Compound  Space group  System  Functional  Remark  Work function [eV]  experiment
TaMoS2Se2  Cm  two-dimensional structure, 2 layers  PBE+D3(BJ)  doubtful  5.67  -
(110)-oriented Pt surface  Fm-3m  4.2 Å film  PBEsol  -  5.44  work function 5.5 eV (single crystal, (110) face)
(11-20)-oriented WC-type NbN surface  -  7.4 Å film  PBE  -  4.04  NbN (phase not stated): work function 3.92 eV
(010)-oriented SnGeSb2Te5 surface  Cm  9.2 Å film  r2SCAN+rVV10  -  4.69  -
TaSSe  P21/m  two-dimensional structure, 2 layers  rev-vdW-DF2  -  5.05  -
(010)-oriented PdAuSn8 surface  C222  11.8 Å film  PBE  -  4.01  -
WMo  Imma  (001) surface, 13.3 Å film  r2SCAN  -  4.74  -
(100)-oriented FeB-type TiSi surface  Pnma  9.7 Å film  PBEsol  -  3.01  -
AuSn  -  thin (10-10)-oriented layer, about 12 Å thick  r2SCAN+rVV10+SOC  -  4.48  -
NiSi  Pmmn  (001) surface, 4.7 Å film  PBE  -  4.60  NiSi (Pnma): work function 4.82 eV
(001)-oriented B20 CoSi surface  -  8.9 Å film  PBE  -  4.52  CoSi (P213): work function 4.87 eV (polycrystal)
(11-20)-oriented ordered Ta0.5Nb0.5C surface  R-3m  4.7 Å film  r2SCAN+SOC  -  4.08  -
TaB  -  thin (001)-oriented layer, about 8 Å thick, with Mo for the outermost Ta  BLYP  -  3.78  -
WMo2ReS8  Pm  two-dimensional structure, 1 layer  PBEsol  -  4.31  -
Hf2Au  -  (001) film, about 12 Å thick, with Zr for the outermost Hf  PBE  -  3.99  -
(001)-oriented tetragonal CuZr2 surface  -  5.5 Å film  PBEsol  -  3.80  -
(10-11)-oriented Mn4Cu surface  R-3m  4.2 Å film  PBE  doubtful  4.37  -
VSnSe4  C2/m  two-dimensional structure, 1 layer  LDA  -  5.58  -
(001)-oriented marcasite-type NiAs2 surface  -  8.8 Å film  PBEsol  -  4.87  -
Ni2Cu5  C2/m  (100) surface, 12.4 Å film  vdW-DF-C09  -  4.56  -
(100)-oriented NbAs2 surface  C2/m  16.4 Å film  LDA  -  5.00  -
Ni  -  thin (111)-oriented layer, about 10 Å thick, with Co for the outermost Ni  PBEsol  -  5.26  -
(001)-oriented Ti6GaAl5 surface  C2/m  5.9 Å film  PBEsol  -  4.15  -
LaMnSi2  Cmcm  (001) surface, 4.0 Å film  PBE  -  3.46  -